Computed values

Crystal; Space group; System; Method; Remark; Result
Ag4AlGa3Se8; P1; -; PBEsol; -; average volume per atom 24 Å³/atom
hexagonal CaNi3Al2; P6/mmm, hexagonal; Sr-for-Ca substitution (SrCa), substitution level 1/6; HSE06; -; substitution energy 0.5 eV
orthorhombic Ba2MgAs2; Cmc2_1, orthorhombic; Sr-for-Ba substitution (SrBa) (7-fold site), substitution level 1/12; HSE06; -; substitution energy 0.0 eV
orthorhombic Ni2MoGe3(110) surface; Pmc2_1, orthorhombic; thickness t = 9.8 Å; r2SCAN; -; work function 4.7 eV
BaIrAlO6; P312; (11-20) surface, 10.1 Å film; HSEsol; -; calculated minimum direct band gap 1.100 eV
orthorhombic W2Al3Ge; Amm2, orthorhombic; -; TM; -; electronic DOS in a window of about ±0.4 eV centered on the Fermi energy 0.657 states/eV per atom
tetragonal CuTiGe; I4/mmm, tetragonal; Bi-for-Ge substitution (BiGe), substitution level 1/18; MACE-MPA-0 (machine-learned potential); -; substitution energy 1.9 eV
orthorhombic LaPtAl; Pnma, orthorhombic; -; r2SCAN+SOC; -; electronic DOS in a window of about ±0.4 eV centered on the Fermi energy 0.494 states/eV per atom
monoclinic PbTi3O7; P2_1/m, monoclinic; Sb-for-Ti substitution (SbTi) (site 3 of 3), substitution level 1/12; r2SCAN; -; "unit cell dimension a 6.634 Å; unit-cell parameter b 3.835 Å; c-axis length 10.77 Å; average distance from the impurity site to the 6 nearest atoms 1.992 Å; relative change in mean atomic volume 1.287 %"
WMoSSe2Te; P3m1; As substituting for Se (site 2 of 4), 1 in 12; rVV10; -; calculated energy gap between occupied and unoccupied states 0.000 eV
orthorhombic ordered SrAu2Ga1.5Al0.5; C222, orthorhombic; In-for-Au substitution (InAu) (site 3 of 3), substitution level 1/12; r2SCAN; -; substitution energy 0.9 eV
orthorhombic ordered ZrSe0.5S0.5; Imma, orthorhombic; -; r2SCAN; doubtful; energy relative to the composition-weighted average of ZrS and ZrSe in their P4/nmm forms 24.56 meV per atom
tetragonal ThNiSi(110) surface; I4_1md, tetragonal; thickness t = 7.1 Å; SevenNet-l3i5 (machine-learned potential); -; specific surface energy 1.4 J m-2
rhombohedral Pd2Se3; R-3c, rhombohedral; neutral Pd-on-Se antisite defect (PdSe), 30-atom simulation cell; LDA; -; electronic DOS in a window of about ±0.4 eV centered on the Fermi energy 0.540 states/eV per atom
In2SSeTe; -; neutral Se-on-Te antisite defect (SeTe) in a sheet, 35-atom simulation cell; LDA; doubtful; work function 5.4 eV
InAl4P4As; R3m; neutral As vacancy, 40-atom cell, from the pure elements; PBEsol; -; formation energy E_f 3.8 eV
hexagonal VPd3(0001) surface; P6_3/mmc, hexagonal; thickness t = 6.6 Å; PBEsol+DMFT; -; "largest persistent d-electron local moment in the paramagnet 2.134 μ_B; largest equal-time local magnetic moment of any d shell 2.703 μ_B"
monoclinic ordered MgYRh2Sn1.5Si0.5; Cm, monoclinic; -; r2SCAN; -; "calculated density 7.339 g/cm^3; ⟨dNN⟩ 2.636 Å; unit cell dimension a 15.85 Å; unit-cell parameter b 4.368 Å; c-axis length 7.601 Å; lattice angle β of the conventional cell 118.5 deg"
triclinic Li2TlMnBr6; P-1, triclinic; -; LDA; -; net magnetic moment μ 0.4 μB/atom
trigonal Zr2Sn3S10; P-3m1, trigonal; -; optB88-vdW; -; "calculated width of the largest electronic gap close to EF 0.997 eV; calculated energy gap between occupied and unoccupied states 0.997 eV"
Ba2Au3Si; Pmm2; -; MS-PBEl; -; electronic DOS in a window of about ±0.4 eV centered on the Fermi energy 0.537 states/eV per atom
CsO4Br; I41/amd; (001) surface, 7.4 Å film; HSE12s; -; calculated minimum direct band gap 6.483 eV
trigonal Nb10Si6C; P-31m, trigonal; neutral Nb vacancy (VNb) (site 2 of 3), 34-atom simulation cell; LDA; -; electronic DOS in a window of about ±0.4 eV centered on the Fermi energy 0.475 states/eV per atom
orthorhombic ordered AuBr0.5I0.5; Cmme, orthorhombic; Zn-for-Au substitution (ZnAu) (6-fold site), substitution level 1/16; r2SCAN+D3(BJ); doubtful: a label or description may not fit the structure that was computed; average distance from the impurity site to the 6 nearest atoms 2.787 Å
trigonal TaSi2; P3_112, trigonal; Sn-for-Si substitution (SnSi), substitution level 1/18; PBEsol; -; electronic DOS in a window of about ±0.4 eV centered on the Fermi energy 0.311 states/eV per atom
CoCuAl; F-43m; -; PBEsol; -; electronic DOS in a window of about ±0.4 eV centered on the Fermi energy 1.095 states/eV per atom
monoclinic ordered In0.25Al0.75As0.125P0.125Sb0.75; Cm, monoclinic; -; HSE06; -; calculated VBM–CBM gap 0.8 eV
monoclinic ordered Ga0.5Al0.5As0.125Sb0.875; Cm, monoclinic; Sn-for-Al substitution (SnAl) (site 4 of 4), substitution level 1/12; AM05; -; "calculated width of the largest electronic gap close to EF 0.234 eV; calculated energy gap between occupied and unoccupied states 0.000 eV"
Ba3Ti2O6; I4/mmm; Sn substituting for Ti, 1 in 6; PBEsol; doubtful: it relaxed to a cell whose proportions differ from the given one's by over 8%; substitution energy 3.3 eV
monoclinic Ga2AlNAs2(010) surface; Cm, monoclinic; thickness t = 3.7 Å; HISS; -; valence band maximum below the vacuum level 6.4 eV
tetragonal In2BiSb; P4mm, tetragonal; -; MACE-MPA-0 (machine-learned potential); -; energy relative to the composition-weighted average of InBi and InSb in their P4/nmm forms -0.351 meV per atom
tetragonal SrMgIn2Al; I-4m2, tetragonal; Cd-for-Mg substitution (CdMg), substitution level 1/5; r2SCAN; -; "unit cell dimension a 4.603 Å; c-axis length 12.39 Å; average distance from the impurity site to the 4 nearest atoms 2.856 Å; relative change in mean atomic volume -0.039 %"